Simulation summary

At the r²SCAN+rVV10 level, Cu adatom on freestanding pristine h-BN monolayer, biaxially stretched by 6% (transition-state structure for through-plane migration across the sheet) shows a distance from the sheet's mid-plane of 0.92 Å, a q<sub>Bader</sub>(Cu) of 0.51 e, a local magnetic moment on the Cu atom from Hirshfeld partitioning of 0.25 μB, a spin moment of the whole cell (N↑ − N↓) of 1 μB, a shortest Cu–N distance d<sub>min</sub> of 1.85 Å and a shortest Cu–B distance d<sub>min</sub> of 1.90 Å.
According to r²SCAN+rVV10, isolated Au atom on substrate-free 1H-MoSe<sub>2</sub> single layer with a through-thickness Se divacancy, one Se atom missing from each face at the same lateral site (transition-state structure for through-plane migration across the sheet) has a distance from the sheet's mid-plane of 0.00 Å, a q<sub>Bader</sub>(Au) of -0.71 e, a local magnetic moment on the Au atom from Hirshfeld partitioning of 0.02 μB, a spin moment of the whole cell (N↑ − N↓) of 1 μB, a shortest Au–Mo distance d<sub>min</sub> of 2.38 Å and an energy penalty for distorting the sheet of 3.70 eV.
According to r²SCAN+rVV10, isolated Na atom on substrate-free 1H-MoS<sub>2</sub> single layer with a through-thickness S divacancy, one S atom missing from each face at the same lateral site (relaxed adsorption geometry) (remark: this method missed its lab check) has a distance from the sheet's mid-plane of 2.86 Å.
At the r²SCAN+rVV10 level, one Y atom on free-standing graphene with a divacancy whose 4 rim atoms are replaced by O (at the transition state for passing through) shows a distance from the sheet's mid-plane of 0.66 Å, a q<sub>Bader</sub>(Y) of 2.10 e, a local magnetic moment on the Y atom from Hirshfeld partitioning of 0.07 μB, a spin moment of the whole cell (N↑ − N↓) of 1 μB, a shortest Y–O distance d<sub>min</sub> of 2.12 Å and a shortest Y–C distance d<sub>min</sub> of 2.39 Å.
According to r²SCAN+rVV10, one Sb atom on free-standing monolayer 1H-WS2 with two neighbouring empty S columns (where it lands) (remark: this method missed its lab check) has a distance from the sheet's mid-plane of 2.18 Å.
According to r²SCAN+rVV10, single Ni atom on freestanding monolayer 1H-WS<sub>2</sub> with a V_W defect (relaxed adsorption geometry) (remark: this method missed its lab check) has a distance from the sheet's mid-plane of 0.21 Å.
According to r²SCAN+rVV10, single Ru atom on freestanding monolayer 1H-MoS<sub>2</sub> with a V_Mo defect (in its most strongly bound position) has a distance from the sheet's mid-plane of 0.00 Å, a q<sub>Bader</sub>(Ru) of 0.61 e, a local magnetic moment on the Ru atom from Hirshfeld partitioning of 0.00 μB, a spin moment of the whole cell (N↑ − N↓) of 0 μB, a shortest Ru–S distance d<sub>min</sub> of 2.31 Å and a shortest Ru–Mo distance d<sub>min</sub> of 2.97 Å.
According to r²SCAN+rVV10, one In atom on free-standing monolayer h-BN with a four-atom hole (one B and its three neighbours) (at the transition state for passing through) has a distance from the sheet's mid-plane of 0.14 Å, a q<sub>Bader</sub>(In) of 0.44 e, a local magnetic moment on the In atom from Hirshfeld partitioning of 0.26 μB, a spin moment of the whole cell (N↑ − N↓) of 1 μB, a shortest In–B distance d<sub>min</sub> of 2.40 Å and an energy penalty for distorting the sheet of 3.84 eV.
At the r²SCAN+rVV10 level, one Ca atom on free-standing pristine monolayer 1T-HfSe2 (where it lands) (remark: this method missed its lab check) shows a distance from the sheet's mid-plane of 3.10 Å.
According to r²SCAN+rVV10, one ruthenium atom on an unsupported, defect-free monolayer of 1H-MoTe<sub>2</sub> (relaxed adsorption geometry) (remark: this method missed its lab check) has a distance from the sheet's mid-plane of 2.87 Å.
At the r²SCAN+rVV10 level, single Bi adatom on a free-standing pristine GaSe monolayer (relaxed adsorption geometry) (remark: this method missed its lab check) shows a distance from the sheet's mid-plane of 5.45 Å.
At the rev-vdW-DF2 level, isolated V atom on substrate-free 1H-TaS<sub>2</sub> single layer with a through-thickness S divacancy, one S atom missing from each face at the same lateral site (relaxed adsorption geometry) (remark: the same calculation in r2SCAN+rVV10 missed its lab check) shows a distance from the sheet's mid-plane of 1.95 Å.
According to r²SCAN+rVV10, Ir adatom on free-standing N-doped monovacancy graphene, with the 3 atoms around the C vacancy replaced by N (relaxed adsorption geometry) (remark: this method missed its lab check) has a distance from the sheet's mid-plane of 1.47 Å.
At the r²SCAN+rVV10 level, one Na atom on free-standing graphene with a single C vacancy, at 6% biaxial tension (at the transition state for passing through) (remark: the saddle is unconfirmed) shows a distance from the sheet's mid-plane of 0.02 Å, a q<sub>Bader</sub>(Na) of 0.81 e, a local magnetic moment on the Na atom from Hirshfeld partitioning of 0.09 μB, a spin moment of the whole cell (N↑ − N↓) of 1 μB, a shortest Na–C distance d<sub>min</sub> of 2.01 Å and an energy penalty for distorting the sheet of 1.13 eV.
According to r²SCAN+rVV10, Au on free-standing 1L h-BN with a V_B under +6% biaxial strain (tensile) (relaxed adsorption geometry) (remark: this method missed its lab check) has a distance from the sheet's mid-plane of 0.81 Å.
At the r²SCAN+rVV10 level, one H atom on unsupported pristine single-layer graphene (at the landing position) shows a distance from the midplane of the sheet of 1.38 Å, a q<sub>Bader</sub>(H) of 0.06 e, a magnetic moment in the PAW sphere of H of 0.05 μB, a minimum H(guest)–C(sheet) distance of 1.12 Å, a largest sheet-atom displacement of 0.54 Å and a magnetic moment from the integrated net spin density of 1 μB.